1. HgSb$_2$ (I4$_1$/amd, tetragonal), (110) face, 4.1 Å thick film: HSE06 electron affinity 3.4 eV
2. Ag$_3$BrI$_2$ (Imm2, orthorhombic), (010) face, 20.2 Å thick film: LDA electron affinity 4.6 eV